Ti4C2N (Cmmm), (201) surface | DFT-r2SCAN | γ_surf: 1.78 J/m2
tetragonal Pd5Zn2 (001) (I4/mmm) | DFT (LDA) | γ_surf: 2.03 J/m2